First-principles data

Zn2Sn (space group Imm2); r2SCAN meta-GGA; absorption of a small sphere in water (400 to 700 nm): 7.6 μm²/μm³; absorption of a small sphere in water (700 to 1350 nm): 2.2 μm²/μm³
AgAl (space group P21/m); r2SCAN meta-GGA; absorption of a small sphere in water (400 to 700 nm): 9.1 μm²/μm³; absorption of a small sphere in water (700 to 1350 nm): 3.7 μm²/μm³
Y6Si2Te3Se (space group C2/m); r2SCAN+rVV10; absorption of a small sphere in water (400 to 700 nm): 15 μm²/μm³; absorption of a small sphere in water (700 to 1350 nm): 8.8 μm²/μm³
SrYAg2 (space group P4/mmm); r2SCAN meta-GGA; absorption of a small sphere in water (400 to 700 nm): 33 μm²/μm³; absorption of a small sphere in water (700 to 1350 nm): 9.1 μm²/μm³
CsPtSn2 (space group Cmcm); r2SCAN meta-GGA; absorption of a small sphere in water (400 to 700 nm): 19 μm²/μm³; absorption of a small sphere in water (700 to 1350 nm): 6.0 μm²/μm³
TaPt3 (space group Pmmn); r2SCAN meta-GGA; absorption of a small sphere in water (400 to 700 nm): 7.5 μm²/μm³; absorption of a small sphere in water (700 to 1350 nm): 3.8 μm²/μm³
PdPb2 (space group I4/mcm); r2SCAN meta-GGA; absorption of a small sphere in water (400 to 700 nm): 14 μm²/μm³; absorption of a small sphere in water (700 to 1350 nm): 3.1 μm²/μm³
BaBi4O6Cl2 (space group I4/mmm); r2SCAN+rVV10; absorption of a small sphere in water (400 to 700 nm): 3.7 μm²/μm³; absorption of a small sphere in water (700 to 1350 nm): 1.6 μm²/μm³
BiP5 (space group P21/m); r2SCAN meta-GGA; absorption of a small sphere in water (400 to 700 nm): 8.6 μm²/μm³; absorption of a small sphere in water (700 to 1350 nm): 1.5 μm²/μm³
Ti5Nb5Si6 (space group Amm2); r2SCAN meta-GGA; absorption of a small sphere in water (400 to 700 nm): 13 μm²/μm³; absorption of a small sphere in water (700 to 1350 nm): 4.6 μm²/μm³
MgTiNb (space group P4/nmm); r2SCAN meta-GGA; absorption of a small sphere in water (400 to 700 nm): 14 μm²/μm³; absorption of a small sphere in water (700 to 1350 nm): 3.6 μm²/μm³
AgBi2IrO6 (space group R3); r2SCAN meta-GGA; absorption of a small sphere in water (400 to 700 nm): 11 μm²/μm³; absorption of a small sphere in water (700 to 1350 nm): 16 μm²/μm³
Y4Pt2Ga5 (space group P2/m); r2SCAN meta-GGA; absorption of a small sphere in water (400 to 700 nm): 20 μm²/μm³; absorption of a small sphere in water (700 to 1350 nm): 4.8 μm²/μm³
La3ScGe2 (space group Immm); r2SCAN meta-GGA; absorption of a small sphere in water (400 to 700 nm): 17 μm²/μm³; absorption of a small sphere in water (700 to 1350 nm): 5.6 μm²/μm³
SbTe2 (space group Cmce); r2SCAN+rVV10; absorption of a small sphere in water (400 to 700 nm): 9.9 μm²/μm³; absorption of a small sphere in water (700 to 1350 nm): 4.1 μm²/μm³
ScNi3 (space group Pm-3m); r2SCAN meta-GGA; absorption of a small sphere in water (400 to 700 nm): 11 μm²/μm³; absorption of a small sphere in water (700 to 1350 nm): 2.9 μm²/μm³
Y2FeAuC (space group P4/mmm); r2SCAN meta-GGA; absorption of a small sphere in water (400 to 700 nm): 19 μm²/μm³; absorption of a small sphere in water (700 to 1350 nm): 8.5 μm²/μm³
CrB-type YGe (space group Cmcm); r2SCAN meta-GGA; absorption of a small sphere in water (400 to 700 nm): 12 μm²/μm³; absorption of a small sphere in water (700 to 1350 nm): 7.7 μm²/μm³
Zr4SnGe (space group P4/mcc); r2SCAN meta-GGA; absorption of a small sphere in water (400 to 700 nm): 15 μm²/μm³; absorption of a small sphere in water (700 to 1350 nm): 5.2 μm²/μm³
Ca3Au2Bi2 (space group Cmmm); r2SCAN+rVV10; absorption of a small sphere in water (400 to 700 nm): 22 μm²/μm³; absorption of a small sphere in water (700 to 1350 nm): 5.7 μm²/μm³
CePd2Ge2 (space group I4/mmm); r2SCAN meta-GGA; absorption of a small sphere in water (400 to 700 nm): 24 μm²/μm³; absorption of a small sphere in water (700 to 1350 nm): 6.1 μm²/μm³
Sc3PtC4 (space group Immm); r2SCAN meta-GGA; absorption of a small sphere in water (400 to 700 nm): 13 μm²/μm³; absorption of a small sphere in water (700 to 1350 nm): 7.5 μm²/μm³
Ca2Ag2Sn (space group P4/mbm); r2SCAN meta-GGA; absorption of a small sphere in water (400 to 700 nm): 25 μm²/μm³; absorption of a small sphere in water (700 to 1350 nm): 5.0 μm²/μm³
YNiP (space group P63/mmc); r2SCAN meta-GGA; absorption of a small sphere in water (400 to 700 nm): 21 μm²/μm³; absorption of a small sphere in water (700 to 1350 nm): 7.4 μm²/μm³